hydroxylated monoclinic HfO2(-111), with 2.3 terminal OH and 2.3 bridging OH per nm², reaction MoF6 → MoF5* + F*, 1.31 nm² cell, gas at 10 Pa by transition-state theory on HSE06-D3(BJ)//r²SCAN+rVV10 (remark: r2SCAN+rVV10 missed its lab check on sticking probabilities; a higher saddle may lie on the way; an unconfirmed saddle; from a constrained structure, not a true saddle; includes a rearrangement of the surface; other bonds change too; the adsorbed and transition states count from slightly different forms of the surface; the adsorbed molecule has a nearly broken bond; the product can fall back, so it assumes a further step that takes 1 s) -> log10 of the net rate per site in s⁻¹, ignoring competing reactions (150 °C) -1.6, log10 of the net rate per site in s⁻¹, ignoring competing reactions (250 °C) -0.8, log10 of the net rate per site in s⁻¹, ignoring competing reactions (350 °C) -0.3, log10 of the net rate per site in s⁻¹, ignoring competing reactions (450 °C) 0.1
bare TiN(100) surface, reaction MoCl5 → MoCl4* + Cl* at a full inhibitor layer of benzenethiol (bound by PhSH → C6H5S* + ½ H2; 2.8 per nm²), in-plane cell area 1.78 nm² by rev-vdW-DF2//r²SCAN+rVV10 (remark: not checked against measurements; a lower path may exist; the inhibitors move aside, over an unknown barrier; the top may be a constrained point on the way into the layer) -> transition-state energy (relative to the separated reactants) -0.53 eV, shift of the transition-state energy by the inhibitor (inhibited less uninhibited surface, each at its best site) 4.30 eV
amorphous Ta2O5 with an OH density of 4.7 nm⁻², functionalized through Mo(cht)(CO)3 → Mo(cht)(CO)2* + CO, cht = cycloheptatriene, reaction Mo(cht)(CO)2* + H2 → Mo(cht)(CO)(H2)* + CO, 1.27 nm² slab cell, gas phase at 10 Pa by transition-state theory on rev-vdW-DF2//r²SCAN+rVV10 (remark: not checked against measurements; one patch of a glass that a learned potential made; the ligand could probably leave far faster unaided; the slab has a lower form; with estimated vibrations) -> log10 of the rate constant of the reaction from the adsorbed state in s⁻¹ (250 °C) -2.5
clean c-TaN(100), distorted, HfCl4 adsorbed on a full inhibitor layer of pyridine (bound by pyridine → C5H4N* + ½ H2; 5.2 per nm²), less one molecule per cell,, 1.54 nm² slab cell, gas phase at 10 Pa by transition-state theory on r²SCAN+rVV10 (remark: not checked against measurements; the ideal slab's distortion is peculiar to this cell; with estimated vibrations) -> log10 of the equilibrium fractional coverage by the intact molecule, ignoring reactions (250 °C) 0.0
bare Ru(0001), bis(ethylcyclopentadienyl)ruthenium adsorbed on a full inhibitor layer of phenylphosphonic acid (bound by PhPO3H2 → PC6H6O3* + ½ H2; 1.9 per nm²), 1.57 nm² cell, gas at 10 Pa by transition-state theory on r²SCAN+rVV10 (remark: not checked against measurements; with estimated vibrations) -> log10 of the equilibrium fractional coverage by the intact molecule, ignoring reactions (250 °C) -3.2
bare W(110) slab, reaction Mo(cht)(CO)3 → C10H7MoO3* + H* (by C-H scission; Mo(cht)(CO)3 = tricarbonyl(cycloheptatriene)molybdenum) at a full inhibitor layer of aniline (bound by aniline → C6H6N* + ½ H2; 2.7 per nm²), in-plane cell area 1.48 nm² by optB88-vdW//r²SCAN+rVV10 (remark: not checked against measurements; from a constrained structure, not a true saddle) -> transition-state energy (relative to the separated reactants) 0.66 eV, activation barrier (from the adsorbed state) 1.53 eV, shift of the transition-state energy by the inhibitor (inhibited less uninhibited surface, each at its best site) 5.37 eV
amorphous Al2O3 with 7.2 OH/nm², reaction O-H* + MoO2(acac)2 → O-MoO2(acac)* + Hacac (MoO2(acac)2 = bis(acetylacetonato)dioxomolybdenum) at a full inhibitor layer of acetylacetone (enol) (bound by Hacac + OH* → C5H7O2* + H2O; 3.6 per nm²), less one molecule per cell,, in-plane cell area 1.11 nm² by rev-vdW-DF2//r²SCAN+rVV10 (remark: not checked against measurements; one patch of a glass that a learned potential made; the inhibitors move aside, over an unknown barrier; the slab has a lower form; the top may be a constrained point on the way into the layer) -> transition-state energy (relative to the separated reactants) 0.34 eV
bare Cu(111), reaction Ru(EtCp)(dmpd) → C14H19Ru* + H* (by C-H scission; Ru(EtCp)(dmpd) = (2,4-dimethylpentadienyl)(ethylcyclopentadienyl)ruthenium) at a full inhibitor layer of 3-hexyne (bound by hexyne → C6H9* + ½ H2; 2.7 per nm²), less one molecule per cell,, 1.48 nm² cell, gas at 10 Pa by transition-state theory on r²SCAN+rVV10 (remark: not checked against measurements; an unconfirmed saddle; assumes that the H is carried off; the inhibitors move aside, over an unknown barrier; with estimated vibrations) -> log10 of the net rate per site in s⁻¹, ignoring competing reactions (150 °C) -7.2, log10 of the net rate per site in s⁻¹, ignoring competing reactions (250 °C) -6.0, log10 of the net rate per site in s⁻¹, ignoring competing reactions (350 °C) -5.2
Cu2O(100) with a bridging OH density of 5.6 nm⁻², as a model of the native oxide on Cu, reaction O-H* + MoO2(acac)2 → O-MoO2(acac)* + Hacac (MoO2(acac)2 = bis(acetylacetonato)dioxomolybdenum), 1.43 nm² slab cell, gas phase at 10 Pa by transition-state theory on HSE06-D3(BJ)//r²SCAN+rVV10 (remark: r2SCAN+rVV10 missed its lab check on sticking probabilities; a lower path may exist; crowded by its periodic images; its electronic state is in doubt; the saddle covers only part of the step) -> Arrhenius activation energy of the reaction from the adsorbed state (250 °C) 0.30 eV, log10 of the rate constant of the reaction from the adsorbed state in s⁻¹ (250 °C) 10.0
Si(110) surface with each topmost Si atom capped by one hydrogen atom, tricarbonyl(2,3-dimethylbutadiene)ruthenium adsorbed, in-plane cell area 1.25 nm² by optB88-vdW//r²SCAN+rVV10 (remark: not checked against measurements) -> molecular adsorption energy (negative if bound) -0.63 eV
a-SiO2 (4.1 Si-CH3/nm²), reaction Mo(PhEt)2 → Mo(PhEt)* + PhEt (Mo(PhEt)2 = bis(ethylbenzene)molybdenum), 1.45 nm² slab cell, gas phase at 10 Pa by transition-state theory on r²SCAN+rVV10 (remark: this method missed its lab check on sticking probabilities; a higher saddle may lie on the way; a lower path may exist; an unconfirmed saddle; from a constrained structure, not a true saddle; may include the release of crowding strain; one patch of a glass that a learned potential made; the slab may have a lower form) -> Arrhenius activation energy of the reaction from the adsorbed state (250 °C) 1.71 eV, log10 of the prefactor of the reaction from the adsorbed state in s⁻¹ (250 °C) 13.7, log10 of the rate constant of the reaction from the adsorbed state in s⁻¹ (250 °C) -2.8, log10 of the reaction probability per collision (250 °C) -21.0
clean (111) face of CoSi2 exposing a Si-Co-Si triple layer, MoCl5 adsorbed on a full inhibitor layer of (dimethylamino)trimethylsilane (bound by SiMe3(NMe2) → SiC5H14N* + H*; 2.7 per nm²), in-plane cell area 1.10 nm² by r²SCAN+rVV10 (remark: the adsorbed precursor is ionized, so this holds only at about one per cell) -> shortest distance from the molecule's Cl to an inhibitor's H 2.74 Å, height of the precursor's Mo above the undisturbed layer's top heavy atom 1.7 Å, net Bader charge of the adsorbed molecule -0.57 e
native-oxide model for ruthenium consisting of a disordered RuO2 layer on Ru(0001) with 3.8 OH per square nanometre, dicarbonyl(cyclopentadienyl)(ethyl)ruthenium adsorbed, in-plane cell area 1.57 nm² by rev-vdW-DF2//r²SCAN+rVV10 (remark: not checked against measurements; its electronic state is in doubt; one patch of a glass that a learned potential made) -> molecular adsorption energy (negative if bound) -0.82 eV
bare Pt(111) versus amorphous SiO2 with 4.1 OH per nm², initial uptake of (cyclopentadienyl)tris(dimethylamido)hafnium with no inhibitor, precursor at 10 Pa by transition-state theory on rev-vdW-DF2//r²SCAN+rVV10 (no better than guessing on published processes) (remark: this method missed its lab check on sticking probabilities; first steps on ideal surfaces, not a film's selectivity; one patch of a glass that a learned potential made; the slab has a lower form; this approach missed its lab check on selectivity; uptake on Pt(111) may be too high) -> log10 of the uptake rate on Pt(111) over that on SiO2 (150 °C) 0.0, log10 of the uptake rate on Pt(111) over that on SiO2 (250 °C) 0.0, log10 of the uptake rate on Pt(111) over that on SiO2 (350 °C) 0.0
hydroxylated monoclinic ZrO2(-111), with 4.5 bridging OH per nm², (1,3-cyclohexadiene)(p-cymene)ruthenium adsorbed, 1.33 nm² cell by transition-state theory on ωB97M-V//r²SCAN+rVV10 (remark: not checked against measurements) -> Arrhenius activation energy of molecular desorption (250 °C) 1.24 eV, log10 of the rate constant of molecular desorption in s⁻¹ (150 °C) 4.0, log10 of the rate constant of molecular desorption in s⁻¹ (250 °C) 6.9, log10 of the rate constant of molecular desorption in s⁻¹ (350 °C) 8.8, log10 of the rate constant of molecular desorption in s⁻¹ (450 °C) 10.1
Mo(110), with half a layer of O in threefold hollows (2×1), reaction Ru(tmm)(CO)3 → RuC6H6O2* + CO* (Ru(tmm)(CO)3 = tricarbonyl(trimethylenemethane)ruthenium), 1.12 nm² cell by rev-vdW-DF2//r²SCAN+rVV10 (remark: r2SCAN+rVV10 missed its lab check on barriers; a lower, reacted state exists) -> activation barrier (from the adsorbed state) 0.47 eV